[r2SCAN+rVV10] Li2IrGa6As7 (C2): formation energy per atom = -0.33 eV/atom